DFT results

Task: estimate the HSE result for A-type O3Y2 (-3% uniaxial strain along [11-20]).
Answer: mean transverse strain ε_trans 1.583 %

Task: estimate the r²SCAN result for Al6CoCu3 (No. 156) (-1% uniaxial strain along [1-100]).
Answer: mean transverse strain ε_trans 0.220 %

Q: What does r²SCAN give for MoNb3Ru2 (No. 123) (+0.75% uniaxial strain along [001])?
A: The mean transverse strain ε_trans is -0.221 %.

Task: estimate the r²SCAN result for Hf2Ni3CuGa2 (P3m1) (+0.75% uniaxial strain along [0001]).
Answer: mean transverse strain ε_trans -0.176 %

Task: estimate the r²SCAN result for CaGeMg (No. 189) (+0.8% uniaxial strain along [0001]).
Answer: mean transverse strain ε_trans -0.144 %

Q: What does r²SCAN give for NiPdSn4 (No. 123) (+1.5% uniaxial strain along [001])?
A: The mean transverse strain ε_trans is -0.452 %.

Task: estimate the HSE result for IO6SrTl (No. 149) (-3% uniaxial strain along [1-100]).
Answer: mean transverse strain ε_trans 1.190 %

Q: What does GGA-PBEsol give for Sb2U (No. 129) (+0.5% uniaxial strain along [110])?
A: The mean transverse strain ε_trans is -0.096 %.

Task: estimate the HSE06+D3 result for TiSn2S3Se3 (R3) (+2% uniaxial strain along [11-20]).
Answer: mean transverse strain ε_trans -0.566 %

Task: estimate the r²SCAN result for Au2Ga2Pd3 (No. 12) (-2% uniaxial strain along [001]) (remark: doubtful: the cells may differ in a second way, such as a distortion that only some of them made, so their differences needn't come from the stated change).
Answer: mean transverse strain ε_trans 1.417 %

Q: What does HSE give for layered LiNbO2 (-1.5% uniaxial strain along [1-100])?
A: The mean transverse strain ε_trans is 0.298 %.

Q: What does GGA-PBEsol give for Co4FeIn5 (No. 123) (+1.6% uniaxial strain along [110])?
A: The mean transverse strain ε_trans is -0.518 %.